Simulation summary

DFT (r2SCAN) gives the (11-20) surface of α-NaFeO2 (R-3m) (9.2 Å film) (remark: not the ground state) an IP of 3.61 eV.